Simulation summary

## TiTa2Mo in Immm, point defect Sn_Ta, 1 out of 18
PET-OMat-S (machine-learned potential) results
substitution energy: -0.08 eV

## Zr5AgIn4 in P4/mmm, point defect Cd_In (site 1 of 2), 1 out of 16
r2SCAN results
near-Fermi-level density of states (DOS, window half-width ≈ 0.4 eV): 0.643 states/eV per atom

## NiPdTl12 in I4/mmm
MACE-MPA-0 (machine-learned potential) results
compression modulus: 29 GPa

## Ba3Mn2WO9 in P-3m1, neutral Li interstitial, 30-atom cell, from the pure elements
WC results
remark: doubtful: it includes the strain energy of another functional's geometry
defect formation energy: 0.59 eV

## GdTaO4 in P2/c, (010) surface, 10.9 Å film
HSE06 results
maximum site-projected spin moment: 6.931 Bohr magnetons

## Hf6MnP2 in P-62m
MACE-MPA-0 (machine-learned potential) results
ΔH_f: -0.71 eV/atom

## W2O3I2Br2 in P1
LDA results
remark: doubtful: it includes the strain energy of another functional's geometry
ΔH_f: -1.54 eV/atom

## 3R graphite (C), point defect Li_C, 1 out of 50
r2SCAN+rVV10 results
net spin magnetisation per cell: 3 Bohr magnetons
maximum site-projected spin moment: 0.378 Bohr magnetons

## Sr2Pd4As3 in I-4m2, (100) surface, 8.5 Å film
r2SCAN+D3(BJ)-ATM results
remark: doubtful
near-Fermi-level density of states (DOS, window half-width ≈ 0.2 eV): 0.469 states/eV per atom

## ZrTe3 in P2_1/m
rVV10 results
near-Fermi-level density of states (DOS, window half-width ≈ 0.4 eV): 0.354 states/eV per atom

## SrLa2SnO6 (001) in P2_1/c, 9.0 Å slab
HSE06 results
avg. NN distance r_NN: 2.158 Å
slab thickness between the outermost nuclei: 7.686 Å
shortest interatomic contact: 1.980 Å

## In6N3PAs2 in P31m
PET-OMAD-S (machine-learned potential) results
compression modulus: 79 GPa

## ScAl2Si2 (0001) in P-3m1, 18.5 Å slab
PBEsol results
E_surf: 1.10 J m⁻²

## Ta3Nb2W5 in P2/m
r2SCAN results
unit cell dimension a: 2.794 Å
b-axis lattice constant: 4.543 Å
lattice constant c: 13.23 Å
volumetric mass density: 16.32 g/cm³
avg. NN distance r_NN: 2.781 Å
conventional unit cell angle β: 93.58 °

## In4GaP3Sb2 in I-4m2, point defect Sb_P⁰ (next to 4 In), 30-site supercell
HISS results
theoretical maximum gap around the Fermi energy: 0.965 eV
theoretical highest occupied to lowest unoccupied eigenvalue gap: 0.965 eV

## Cu8Al, (100) surface slab, roughly 8 Å in thickness, a {110} face of the cubic parent, outermost copper substituted with cobalt
SOGGA results
near-Fermi-level density of states (DOS, window half-width ≈ 0.2 eV): 1.144 states/eV per atom
near-E_F spin polarization: -69.02 %
maximum site-projected spin moment: 1.725 Bohr magnetons